r2SCAN+D3(BJ) gives MgCd4Te3S2 in Cm (remark: doubtful) a ⟨ε∞⟩ of 6.264 and a n∞ (orientational average) of 2.503.
r2SCAN+D4 predicts that AsNO in Cc has a ⟨ε∞⟩ of 3.717 and a n∞ (orientational average) of 1.928.
r2SCAN+D4 gives CdS in P4_2/mnm, #136 (uniaxial strain ∥ [110]: -2.4%) a ⟨ε∞⟩ of 5.188 and a n∞ (orientational average) of 2.278. In the lab, unstrained CdS (P63mc) shows an electronic permittivity of 5.3 and a refractive index of 2.5 (visible spectrum).
r2SCAN+D3(BJ)-ATM predicts that ScInGaAl3P6 in P3, #143 has a ⟨ε∞⟩ of 8.289, a n∞ (orientational average) of 2.879 and a double refraction (ne − no) of 0.035.
r2SCAN predicts that Cs2Rb2Mg3CdP4 in Fmm2, #42 has a ⟨ε∞⟩ of 6.013 and a n∞ (orientational average) of 2.452.
PBEsol predicts that Ba4As2ClBr in P2/m, #10 (remark: doubtful) has a ⟨ε∞⟩ of 6.324 and a n∞ (orientational average) of 2.515.
r2SCAN+D3(BJ)-ATM predicts that CsLaS2 in R3m, #160 has a ⟨ε∞⟩ of 4.399, a n∞ (orientational average) of 2.097 and a double refraction (ne − no) of -0.142.
PBEsol gives Cd2Zn3S2Se3 in Imm2, #44 ((001) plane strained biaxially by +1.5%, remaining dimensions unchanged) (remark: doubtful) a ⟨ε∞⟩ of 7.246 and a n∞ (orientational average) of 2.692.
PBEsol gives In4Al3P6As in Cm (on the lattice of In4Al3P6Sb) (remark: doubtful) a ⟨ε∞⟩ of 10.28 and a n∞ (orientational average) of 3.206.
LDA gives BaO2 in Cmcm, #63 (-3.6% strain along the [010] axis, no transverse cell relaxation) a ⟨ε∞⟩ of 3.289 and a n∞ (orientational average) of 1.814. Measurements on unstrained BaO2 (I4/mmm) find a refractive index of 1.775 (at 589 nm, middle principal value).
r2SCAN gives Bi2O2S in Pnnm, #58 (P = 8 GPa) a ⟨ε∞⟩ of 9.744 and a n∞ (orientational average) of 3.122.
r2SCAN predicts that SrSnS2 in P21/m (remark: doubtful) has a ⟨ε∞⟩ of 8.088 and a n∞ (orientational average) of 2.844.
HLE16 gives Li2PbGeS4 in I-42m (-2.4% uniaxial strain along [001]) a ⟨ε∞⟩ of 5.616, a n∞ (orientational average) of 2.370 and a double refraction (ne − no) of 0.046.
PBEsol gives ScKTe2 in R3m (remark: doubtful) a ⟨ε∞⟩ of 7.820 and a n∞ (orientational average) of 2.796.
r2SCAN+D4 predicts that Ca4BiS2I in I4/mmm, #139 has a ⟨ε∞⟩ of 6.131 and a n∞ (orientational average) of 2.476.
HLE16 gives CsLuRuH6 in F-43m a ⟨ε∞⟩ of 4.888, a n∞ (orientational average) of 2.211 and a double refraction (ne − no) of 0.000.
PBEsol gives RbNaMg2P2 in P4mm, #99 (remark: doubtful) a ⟨ε∞⟩ of 6.701, a κl,avg (300 K) of 1.513 W/m-K, a lattice thermal conductivity κ⊥ (normal to c) at 300 K of 1.977 W/m-K, a κL,c(300 K) of 0.585 W/m-K, an orientation-averaged phonon thermal conductivity at 300 K for isotopically pure material of 1.527 W/m-K and a n∞ (orientational average) of 2.589.
r2SCAN gives K4ZnBiSb in R3m (remark: doubtful) a ⟨ε∞⟩ of 5.009 and a n∞ (orientational average) of 2.238.
PBEsol predicts that Na2CaSnSTe3 in Cm, #8 ((100)-plane biaxial strain: +3%) (remark: doubtful) has a ⟨ε∞⟩ of 5.121 and a n∞ (orientational average) of 2.263.
r2SCAN gives Mg3BeTe4 in P-43m, #215 a ⟨ε∞⟩ of 5.434, a n∞ (orientational average) of 2.331 and a double refraction (ne − no) of 0.000.
SG4 gives rock-salt PbTe (uniaxial strain ∥ [111]: +1.2%) (remark: doubtful) a ⟨ε∞⟩ of 30.43 and a n∞ (orientational average) of 5.516. Experiment gives unstrained PbTe (Fm-3m) a refractive index of 5.5 (infrared). Experiment gives unstrained PbTe (rock-salt, Fm-3m) an electronic permittivity of 32.6.
LDA gives BaHBrCl in Pm, #6 a ⟨ε∞⟩ of 3.256 and a n∞ (orientational average) of 1.805.
PBEsol gives AgCuAl2S4 in I-42m, #121 (remark: doubtful) a ⟨ε∞⟩ of 6.510 and a n∞ (orientational average) of 2.551.
PBEsol predicts that InAl2N3 in P3m1, #156 ((10-10)-plane biaxial strain: +2.25%) (remark: doubtful) has a ⟨ε∞⟩ of 5.895 and a n∞ (orientational average) of 2.428.
PBEsol predicts that Na2TlBiI3Br3 in P1 has a ⟨ε∞⟩ of 4.748 and a n∞ (orientational average) of 2.179.
r2SCAN predicts that CaPb2SnTe4 in P4/mmm, #123 ((001)-plane biaxial strain: -1.2%) (remark: doubtful) has a ⟨ε∞⟩ of 21.10 and a n∞ (orientational average) of 4.593.
r2SCAN+D4 predicts that Li2InGaSe4 in I-4, #82 (P = 4.5 GPa) has a ⟨ε∞⟩ of 5.495, a n∞ (orientational average) of 2.344 and a double refraction (ne − no) of 0.058.
PBEsol predicts that HfTiRuPtSb2 in Cc (+0.8% uniaxial strain along [010]) (remark: doubtful) has a ⟨ε∞⟩ of 18.45 and a n∞ (orientational average) of 4.295.
PBEsol gives NaPt2Se3 in R-3m, #166 (remark: doubtful) a ⟨ε∞⟩ of 12.44 and a n∞ (orientational average) of 3.527.
PBEsol predicts that NaCu3O2 in P2 (remark: doubtful) has a ⟨ε∞⟩ of 6.309 and a n∞ (orientational average) of 2.512.
LDA predicts that MgH2CdO2Cl2 in P3m1 has a ⟨ε∞⟩ of 3.319, a n∞ (orientational average) of 1.822 and a double refraction (ne − no) of -0.066.
HLE16 gives NaSnBr3 in Cmc21 (remark: doubtful) a ⟨ε∞⟩ of 3.304 and a n∞ (orientational average) of 1.818.